aqueous-phase Si-N cleavage by HF + H3PO4 in SiF3-N(SiH3)2 (SiN cluster model), 3 extra explicit H2O, [preassociated etchant] = 1 M, associative mechanism
functional: PBE0-D3(BJ)/SMD//B3LYP-D4
remark: this method missed its lab check; the change with temperature is unreliable; ωB97M-V's Si-N barriers are far below those from measured etch rates
per-bond log10 TST rate (rate in s⁻¹) for 1 M preassociated etchant at T = 80 °C: 5.8
per-bond log10 TST rate (rate in s⁻¹) for 1 M preassociated etchant at T = 160 °C: 5.3

polar o-phase (Pca21) Hf0.5Zr0.5O2 (001) film with 2 layers of metal ions and vacuum on both sides, P ∥ c, alternating Hf/Zr planes, 2 H2O(ads) per face and 1 H⁺ moved (P+ face → P− face) per 26 Å²
functional: r2SCAN+rVV10
remark: not checked against measurements
interlayer spacing between cation layers 1 and 2 (numbered from the positively polarized surface): 2.513 Å

formation of Ga(OH)2(NH2)(H2O) and GaF(OH)2(H2O) from HF and Ga(OH)2(NHGa(OH)2(H2O))(H2O) in aqueous solution, 1 mol dm⁻³ in pure water, undissociated forms, no explicit solvent
functional: ωB97M-V/C-PCM//B3LYP-D4
remark: checked against only a few measurements
Gibbs free energy of reaction at 25 °C: -43.9 kJ/mol

gas-phase reaction AlMe2Cl + NH3 → AlMeCl(NH2) + CH4
functional: PBE0-D3(BJ)
absolute wavenumber of the transition state's imaginary normal mode: 1428 cm⁻¹
d(N-H) of the breaking bond in the transition state: 1.351 Å
d(Al-C) of the breaking bond in the transition state: 2.153 Å
R_TS(C-H) for bond formation: 1.417 Å
R_TS(Al-N) for bond formation: 1.895 Å

solid Zn(C14H24N)(Et) (C14H24N has SMILES Cc1c(C)c(C)[c-](CCCN(C)C)c1C), molecular crystal, space group Pna21, 4 formula units per primitive cell
functional: PBE0-D4//rev-vdW-DF2
remark: the same calculation in rev-vdW-DF2 missed its lab check on differences between like compounds; the molecule's bonding changes as it leaves the crystal
static energy of sublimation ΔE_sub, phonons and molecular vibrations excluded: 102.3 kJ/mol
molar enthalpy of sublimation at T = 298 K, taken as the electronic sublimation energy minus 2RT: 97.4 kJ/mol
DFT-D4 dispersion term in the electronic sublimation energy: 105.0 kJ/mol

gas-phase reaction CrF → Cr + F
functional: r2SCAN-D4//PBE0-D3(BJ)
bond strength as the dissociation enthalpy at T = 298 K: 483.4 kJ/mol

gaseous Mo(iPrCp)H, name: hydrido(isopropylcyclopentadienyl)molybdenum
functional: ωB97M-V without VV10//ωB97X-D3(BJ)
remark: not checked against measurements; a ground state's spin is unsure
mean static electronic polarisability: 19.8 Å^3

parallel bilayer of Bi2Se3 on InSe in AbbA AbCaB stacking, site order bottom to top, uppercase = anion, coherently strained layers
functional: optB86b-vdW
remark: not checked against measurements; sensitive to the choice of valence shells
energy relative to AbbA BcAbC stacking: 101.39 meV per unit cell
interlayer distance between facing atomic planes: 3.665 Å

one N atom replacing one O atom in amorphous In-Zn oxide (In:Zn atomic ratio 1:5), threefold O site in the pristine host, with Zn at 1.94 Å and In at 2.09 and 2.25 Å
functional: DFT (r2SCAN)
remark: a learned potential made the glass; not checked against measurements, and a related check on crystals missed; a single hole may be bound too weakly; one site in one model; may include the glass's own relaxation
E_CBM - E(+1/0): -0.04 eV
E_CBM - E(0/-1): 0.32 eV
E(+1/0) - E_VBM: 1.03 eV
E(0/-1) - E_VBM: 0.67 eV

antimony adatom on silver (111)
functional: transition-state theory on RPBE with r2SCAN+rVV10's prefactor
remark: the same calculation in r2SCAN+rVV10 missed its lab check on barriers; only a scale, as the barrier is under 3 kT
single-path hopping rate in the most favourable direction at 25 °C: 2e+11 s⁻¹
single-path hopping rate in the most favourable direction at 100 °C: 3.1e+11 s⁻¹
single-path hopping rate in the most favourable direction at 250 °C: 5e+11 s⁻¹
single-path hopping rate in the most favourable direction at 400 °C: 6.5e+11 s⁻¹

adlayer of dmap on Al-terminated θ-CuAl2(001), 1.46 nm² cell, dmap: 1-dimethylamino-2-propoxide
functional: optB88-vdW//rev-vdW-DF2
remark: not checked against measurements
mean formation energy per adsorbate at 0.7 per nm², referenced to CH4(g), H2O(g), NH3(g) and H2(g): 1.87 eV
mean formation energy per adsorbate at 1.4 per nm², referenced to CH4(g), H2O(g), NH3(g) and H2(g): 1.98 eV
mean formation energy per adsorbate at 2.1 per nm², referenced to CH4(g), H2O(g), NH3(g) and H2(g): 2.16 eV
mean formation energy per adsorbate at 2.7 per nm², referenced to CH4(g), H2O(g), NH3(g) and H2(g): 2.31 eV
mean formation energy per adsorbate at 3.4 per nm², referenced to CH4(g), H2O(g), NH3(g) and H2(g): 2.57 eV
mean formation energy per adsorbate at 4.1 per nm², referenced to CH4(g), H2O(g), NH3(g) and H2(g): 2.72 eV

a-Ta48Si12N40, melt-quenched, static structure
functional: LDA + Kubo-Greenwood on PBEsol geometries
remark: the same calculation in r2SCAN missed its lab check on glasses; a learned potential made the glass
electrical resistivity in the T → 0 limit: 255 μΩ-cm

(O2)_i in a-In2O3, void-edge site that at charge 0 holds triplet O2 bound end-on to In, O–In = 2.50 Å, distal O not bonded to a metal, Fermi energy at the conduction band bottom, O2 gas as reference
functional: HISS
remark: a learned potential made the glass; not checked against measurements, and a related check on crystals missed; without dispersion; one site in one model; includes a lasting rearrangement of the glass
formation energy in charge state -2: -1.18 eV

clean Cu(111) vs. amorphous SiO2 with 4.1 OH/nm², initial uptake of RuO4 after the inhibitor trimethoxy(phenyl)silane (100 Pa; a layer with a one-molecule gap in each cell wherever it stays), under 10 Pa of precursor
functional: transition-state theory on r2SCAN+rVV10 (no better than guessing on published processes)
remark: this method missed its lab check on sticking probabilities; first steps on ideal surfaces, not a film's selectivity; one patch of a glass that a learned potential made; the limits are for a further step that takes 1 s or no time; the slab has a lower form; this approach missed its lab check on selectivity; uptake on Cu(111) may be too high
lower limit of the common logarithm of the Cu(111)-to-SiO2 uptake-rate ratio at 150 °C: 11.3
lower limit of the common logarithm of the Cu(111)-to-SiO2 uptake-rate ratio at 250 °C: 10.0
lower limit of the common logarithm of the Cu(111)-to-SiO2 uptake-rate ratio at 350 °C: 9.1
upper bound on log10 of the uptake-rate ratio, Cu(111) to SiO2, at 150 °C: 23.4
upper bound on log10 of the uptake-rate ratio, Cu(111) to SiO2, at 250 °C: 22.0
upper bound on log10 of the uptake-rate ratio, Cu(111) to SiO2, at 350 °C: 21.1

hydroxylated β-Ga2O3(010) with a terminal-OH coverage of 5.8 per nm² and a bridging-OH coverage of 5.8 per nm², reaction O-H* + (O)2GaEt* → (O)3Ga* + C2H6 (later ligand exchange; following O-H* + GaEt3 → O-GaEt2* + C2H6 and then O-H* + O-GaEt2* → (O)2GaEt* + C2H6; the grafted Ga is bonded to two O and two OH of the surface), 1.37 nm² supercell
functional: HSE06-D3(BJ)//r2SCAN+rVV10
remark: r2SCAN+rVV10 missed its lab check on barriers
E_act: 1.59 eV
E_b,rev referenced to the adsorbed products: 1.31 eV

F on O's site in amorphous InGaZnO4 of low density (4.75 g/cm³), mean over sites
functional: DFT (r2SCAN)
remark: a learned potential made the glass; not checked against measurements
reaction energy ΔE for V_O (charge 0) + ½F2 → filled site (charge +1) with E_F at the conduction band minimum (negative if favourable): -4.43 eV

orthorhombic Hf1 Si2 (Cmcm, no. 63), O interstitial defect
functional: PBEsol + defect scattering theory
remark: not checked against measurements
average residual resistivity per at.% over crystal directions, dilute limit: 30.6 μΩ cm per at.%

decomposition step of surface-bound cyclic CH2CH2CH2CH2CH to cyclic CH2CH2CH2CHCH plus adsorbed H on W(110)
functional: harmonic transition-state theory on RPBE//rev-vdW-DF2
log10 of the forward rate constant in s⁻¹ at 200 °C: 11.4
log10 of the forward rate constant in s⁻¹ at 300 °C: 11.7
log10 of the forward rate constant in s⁻¹ at 400 °C: 12.0
log10 k_b (s⁻¹ per site, unit coverages) at 300 °C: 4.8

GeCl4 adsorbed on amorphous HfO2 with 6.7 OH per nm², coverage 0.84 per nm², intact
functional: ωB97M-V//r2SCAN+rVV10
remark: not checked against measurements; one small patch, and a learned potential made the glass; at best metastable, as a reacted form is lower in r2SCAN+rVV10
adsorption energy, defined as E(adsorbate/surface) − E(surface) − E(free adsorbate): -1.32 eV

HfF4 bulk phase (C2/c), etch reaction HfF4(s) + 2 HBr(g) → HfF2Br2(g) + 2 HF(g)
functional: ωB97M-V//r2SCAN+rVV10
remark: only r2SCAN+rVV10 has a lab check's verdict
overall energy of reaction per atom etched: 3.14 eV

β-Si3N4(10-10) slab terminated by 4.5 NH2 and 4.5 NH per square nanometer of surface, Hf atom (in Cl3Hf; bonded to 3 Cl, and to 2 N of the surface) of the adsorbed product of the step N-H* + HfCl4 → N-HfCl3* + HCl, surface coverage 0.76 nm⁻²
functional: r2SCAN ΔSCF on r2SCAN+rVV10 geometries
remark: its lab check passed, but had no case like this; its calibration, in a metal, may not carry over; the product may have lower forms; less sure, as electrons probably drifted into a level that the hole pulls down; less sure for a transition metal in a compound
Hf 4f7/2 XPS peak position on a binding-energy scale zeroed at the adsorbate-free surface's vacuum level and calibrated with one measured line: 21.16 eV

amorphous In-Ga-Zn oxide (In:Ga:Zn = 2:1:1), O atom (bonded to 2 In, 1 Ga and 1 Zn; 3.37 Å from the defect) at an O vacancy (charge 0; the missing O was bonded to 4 In; nearest metals In at 1.9 Å, In at 2.2 Å, In at 2.6 Å, In at 2.7 Å and Zn at 3.2 Å)
functional: DFT (r2SCAN)
remark: not checked against measurements; a learned potential made the glass; with the core hole its sign may differ
initial-state contribution to the O 1s binding energy shift from the average over O atoms in the defect-free film: 0.33 eV
initial-state chemical shift of the O 1s XPS binding energy from the same atom's defect-free value: 0.13 eV

hydroxylated m-ZrO2(-111) with 4.5 bridging OH/nm², reaction O-[C5H13O2Si]* + MoO2Cl2 → O-MoOCl2(O[C5H13O2Si])* at a full inhibitor layer of trimethoxy(propyl)silane (bound by Si(nPr)(OMe)3 + H* → SiC5H13O2* + CH4O; 2.3 per nm²), 1.33 nm² supercell, gas pressure 10 Pa
functional: transition-state theory on HSE06-D3(BJ)//r2SCAN+rVV10
remark: not checked against measurements; from a constrained structure, not a true saddle; other bonds change too; the product can fall back, so it assumes a further step that takes 1 s; the true top may be higher; with estimated vibrations
log₁₀ of the net reaction rate per surface site (s⁻¹) at 250 °C, side reactions ignored: -10.1
log₁₀ of the net reaction rate per surface site (s⁻¹) at 400 °C, side reactions ignored: -11.1
log₁₀ of the net reaction rate per surface site (s⁻¹) at 550 °C, side reactions ignored: -11.8

gas-phase reaction SiH3(OH) → SiH2(OH) + H
functional: a collision-limit estimate on r2SCAN-D4//PBE0-D3(BJ)
remark: not checked against measurements
log₁₀ of the upper-bound high-pressure-limit rate coefficient in s⁻¹ at 200 °C: -23.6
log₁₀ of the upper-bound high-pressure-limit rate coefficient in s⁻¹ at 300 °C: -16.5
log₁₀ of the upper-bound high-pressure-limit rate coefficient in s⁻¹ at 400 °C: -11.5